Calculated properties

beta-Ga₂O₃, H-Hf pair (Hᵢ–Hf(Ga)), charge 0, at a 6-fold site of Ga, Cs symmetry, atom: the defect's H, with 2 Ga, 1 Hf and 4 O as neighbours | r2SCAN | single-atom (Einstein) wavenumber (stiffest axis, with all other atoms held) 1508 cm-1 | single-atom (Einstein) wavenumber (middle axis, with all other atoms held) 1261 cm-1 | single-atom (Einstein) wavenumber (softest axis, with all other atoms held) 1123 cm-1
Al in place of one Si atom in the top plane of the Si-terminated C49-TiSi2(021) surface, axes a < c < b | r2SCAN+rVV10 on rescaled rev-vdW-DF2 geometries (remark: the same calculation in rev-vdW-DF2 missed its lab check on pure metals; the real surface would probably be partly covered by its own adatoms; metastable, as the impurity lies lower away from the site) | substitution energy (Al taken from solid Al, Si returned to solid Si) 0.33 eV | segregation energy (from the like site 5.4 Å deep, negative if this site is favored) 0.03 eV
gaseous [WCl5]2 | ωB97M(2)//PBE0-D3(BJ) (remark: a ground state's spin is unsure) | energy of the broken-symmetry singlet relative to the triplet 0.8 kJ/mol
a-In₂O₃ with interstitial O, at a site where it rests at charge 0 as a peroxide ion, with O bonded to In at 2.20 Å, In at 2.49 Å, In at 2.58 Å, In at 2.65 Å, and O bonded to In at 2.21 Å, In at 2.27 Å, In at 2.31 Å | HISS (remark: a learned potential made the glass; not checked against measurements, and a related check on crystals missed; a single hole may be bound too weakly; one site in one model) | transition level below conduction band (0/-1) -0.05 eV | transition level below conduction band (-1/-2) 0.97 eV | transition level above valence band (0/-1) 2.91 eV | transition level above valence band (-1/-2) 1.89 eV
gas-phase dissociative ionization e⁻ + BCl2(SMe) → BCl(SMe)⁺ + Cl + 2 e⁻ | r2SCAN-D4//ωB97X-D3(BJ) (remark: not checked against measurements) | thermochemical threshold energy at 0 K 11.91 eV
monoclinic HfO₂, H-N pair (Hᵢ–N(O)), charge +1, spin 1/2, on the O site with 3 Hf at a mean 2.08 Å, about C1 symmetry, nucleus: H with 1 N at 1.03 Å and 1 Hf at 2.47 Å, part of the defect, 1.03 Å from the atom with the most spin | HSE06 (remark: this charge is never the stable one) | isotropic ¹H hyperfine coupling a -46.1 MHz | axial ¹H hyperfine coupling b (A∥ = a + 2b) 25.0 MHz | net spin on the atom (in its Voronoi cell) 0.041 electrons | net s spin on the atom (in its PAW sphere) -0.011 electrons | net p spin on the atom (in its PAW sphere) 0.006 electrons
amorphous InGaZnO_x (In/Ga/Zn molar ratio 2/1/2), Ga atom (bonded to 4 O at 1.83 to 1.92 Å), no defects, quench #3 | r2SCAN (remark: such values missed their lab check; a learned potential made the glass; the sign means little, as η is near 1) | quadrupole coupling C_Q of ⁷¹Ga 15.5 MHz | field-gradient asymmetry η 0.97
substitutional fluorine impurity (F_O) in an amorphous oxide of In and Ga in the atomic ratio 2:1, original local environment of the O site: 2 Ga at 1.85 and 2.23 Å, 2 In at 2.17 and 2.18 Å | HISS (remark: a learned potential made the glass; not checked against measurements; one site in one model) | transition level below conduction band (+1/-1) -0.63 eV
Nb₂CS MAX phase (P6₃/mmc), r²SCAN geometry | HSE06 + Boltzmann transport with a constant mean free path (remark: the same calculation in r2SCAN missed its lab check; a component's sign depends on the scattering that is assumed; so anisotropic that a polycrystal's value can lie far from the mean) | ordinary weak-field Hall coefficient at 295 K (negative if electron-like) (field along a) 1.44 ×10⁻¹⁰ m³/C | ordinary weak-field Hall coefficient at 295 K (negative if electron-like) (field along c) -0.091 ×10⁻¹⁰ m³/C | ordinary weak-field Hall coefficient at 295 K (negative if electron-like) (averaged over directions) 0.932 ×10⁻¹⁰ m³/C
aqueous Ge–Si oxidation reaction between H₂O₂ and the Ge(SiH₃)(OH)₂–SiH₃ molecular cluster model of SiGe, stepwise oxidative pathway, 1 M etchant, 3 added explicit waters | r2SCAN-D4/SMD//B3LYP-D4 (remark: this method missed its lab check) | Gibbs energy of the product complex relative to the separated reactants (25 °C) -438.1 kJ/mol
amorphous Al₂O₃ surface with an OH density of 7.2 nm⁻², reaction Mo(NMe2)4 → Mo(NMe2)3* + NMe2* (with one of the surface's OH pulled off it and onto the Mo in the product's settled form, so that the unit has no bond to the surface; Mo(NMe2)4 = tetrakis(dimethylamido)molybdenum), at a gas pressure of 10 Pa, in a 1.11 nm² simulation cell | transition-state theory on r2SCAN+rVV10 (remark: this method missed its lab check on sticking probabilities; a higher saddle may lie on the way; a lower, reacted state exists; a structure isn't fully relaxed; crowded by its periodic images; one patch of a glass that a learned potential made; other bonds change too; the slab has a lower form; with estimated vibrations) | log10 of the prefactor of the reaction from the adsorbed state in s⁻¹ (250 °C) 12.6 | log10 of the rate constant of the reaction from the adsorbed state in s⁻¹ (250 °C) -0.9
nitrided SiO₂/Si(110), Si atom (bonded to 4 O at 1.60 to 1.63 Å; 6.2 Å into the amorphous SiO2 from the interface) in a stack | PBEsol ΔSCF on HSE06 geometries (remark: atoms' shifts narrowly missed their lab check; one small model of the interface; the frozen core made Si's shifts 12% too large in test molecules; includes this model's interface dipole) | core-level Si 2p binding-energy shift (relative to the mean line inside the Si) 3.66 eV | initial-state part of the Si 2p shift (relative to the mean line inside the Si) 1.31 eV | final-state (screening) part of the Si 2p shift (relative to the mean line inside the Si) 2.35 eV
bare TiN(100) surface, WF6 adsorbed on a full inhibitor layer of acetylacetone (enol) (bound by Hacac → C5H7O2* + ½ H2; 3.4 per nm²), less one molecule per cell,, at a gas pressure of 10 Pa, in a 1.78 nm² simulation cell | transition-state theory on rev-vdW-DF2//r2SCAN+rVV10 (remark: not checked against measurements; it binds more strongly between the inhibitors; its electronic state is in doubt; the adsorbed precursor is ionized, so this holds only at about one per cell; with estimated vibrations) | log10 of the equilibrium fractional coverage by the intact molecule, ignoring reactions (400 °C) -4.9
rutile-type TiO₂–ZrO₂ superlattice with (101) interfaces, cation planes per layer: 2/1, stress-free, SG P21/c, axes: ideal rutile, single domain, const. strain, T = 0 K | LDA (remark: the same calculation in r2SCAN+rVV10 missed its lab check; the rutile cell can't hold a distortion that may lower it; undoped rutile TiO2 comes out much too soft) | mean static permittivity 114 | static permittivity normal to the layers 98.0 | static permittivity along a 83.8 | static permittivity along b 135 | static permittivity along c 124
bare TiC(100) versus amorphous SiO2 with 4.1 OH per nm², initial uptake of HfCl4 after the inhibitor butanethiol (100 Pa; a layer with a one-molecule gap in each cell wherever it stays), precursor at 10 Pa | transition-state theory on optB88-vdW//r2SCAN+rVV10 (no better than guessing on published processes) (remark: r2SCAN+rVV10 missed its lab check on sticking probabilities; first steps on ideal surfaces, not a film's selectivity; one patch of a glass that a learned potential made; the slab has a lower form; this approach missed its lab check on selectivity) | log10 of the uptake rate on TiC(100) over that on SiO2 (150 °C) 0.0 | log10 of the uptake rate on TiC(100) over that on SiO2 (250 °C) 0.0 | log10 of the uptake rate on TiC(100) over that on SiO2 (350 °C) 0.1
amorphous TiO₂ surface with an OH density of 4.1 nm⁻², reaction O-H* + HfCl4 → O-HfCl3* + HCl at a full inhibitor layer of 3-hexyne (bound by hexyne + H* → C6H11*; 2.7 per nm²), less one molecule per cell,, 1.46 nm² supercell | rev-vdW-DF2//r2SCAN+rVV10 (remark: not checked against measurements; one patch of a glass that a learned potential made) | reaction energy (from the separated reactants to the adsorbed products) -1.09 eV
hexagonal Ru (P6₃/mmc), freestanding 1.35-nm-thick (112̄0)-oriented thin film, 10 ML, T = 300 K, I ∥ [11̄00] | r2SCAN (remark: not checked against measurements; magnetic here, unlike the bulk, perhaps spuriously; functionals differ widely on its moments) | ballistic conductance per width (Fermi level shifted by -0.2 eV) 11.3 G₀/nm | ballistic conductance per width (Fermi level shifted by -0.1 eV) 12.3 G₀/nm | ballistic conductance per width (Fermi level shifted by +0.1 eV) 14.7 G₀/nm | ballistic conductance per width (Fermi level shifted by +0.2 eV) 15.2 G₀/nm
tetragonal NbAs (I4₁md), suspended 0.96 nm diameter [110]-oriented nanowire, 20 atoms/cell, cell formula Nb₁₀As₁₀, 300 K, I ∥ wire axis | RPBE on rescaled r2SCAN geometries (remark: not checked against measurements; partly reconstructed from the ideal cut) | ballistic conductance (Fermi level shifted by -0.2 eV) 3.46 G₀ | ballistic conductance (Fermi level shifted by -0.1 eV) 3.18 G₀ | ballistic conductance (Fermi level shifted by +0.1 eV) 3.73 G₀ | ballistic conductance (Fermi level shifted by +0.2 eV) 3.91 G₀
gaseous MoCl5(OMe2) | ωB97M-V//PBE0-D3(BJ) | ground-state spin multiplicity 2
polar orthorhombic (Pca21) Hf0.5Zr0.5O2 with Sm on 6.25% of the cation sites and compensating vacancies on 1.56% of the O sites, stress-free, one quasi-random Hf15Zr15Sm2O63 cell | LDA (remark: not checked against measurements) | lattice constant a 5.216 Å | lattice constant b 5.017 Å | lattice constant c 5.048 Å
Zn-substituted polar orthorhombic Hf₀.₅Zr₀.₅O₂ with Zn on 3.12% of cation sites and 1.56% of the O sites vacant to compensate it, (111) thin film under -2% biaxial strain, one quasirandom Zr₁₆Hf₁₅ZnO₆₃ supercell | LDA (remark: not checked against measurements) | mean static permittivity (at fixed strain) 22.4 | static permittivity normal to the film (at fixed strain) 23.4 | mean optical permittivity 5.30 | static permittivity along the long axis a (at fixed strain) 19.2 | static permittivity along b (at fixed strain) 23.4 | static permittivity along the polar axis c (at fixed strain) 24.6
cubic RhBe (Pm3̄m), r²SCAN geometry | PBEsol + Boltzmann transport with a constant mean free path (remark: the same calculation in r2SCAN missed its lab check) | apparent carrier density from the size of the mean Hall coefficient at 295 K 4.50 ×10²² cm⁻³ | Hall mobility at 295 K per nm of mean free path 2.63 cm²/(V s)
reaction Mo(C6H6)2* + O* → Mo(cyclo[CCHCHCHCHCH])(C6H6)* + OH* on Mo(321) | harmonic transition-state theory on rev-vdW-DF2 (remark: this method missed its lab check on barriers) | log10 of the forward rate constant in s⁻¹ (200 °C, per site at unit coverages) -4.6 | log10 of the forward rate constant in s⁻¹ (300 °C, per site at unit coverages) -1.7 | log10 of the forward rate constant in s⁻¹ (400 °C, per site at unit coverages) 0.3 | log10 of the backward rate constant in s⁻¹ (300 °C, per site at unit coverages) -5.5
surface reaction CH₃CH(CH₂)CH₃_ads → CH₃CH(CH)CH₃_ads + H_ads on CoAl(110), Al/Co termination | r2SCAN+rVV10//rev-vdW-DF2 (remark: the same calculation in rev-vdW-DF2 missed its lab check; the slab's lower magnetic state isn't used) | activation barrier from the adsorbed reactant 0.30 eV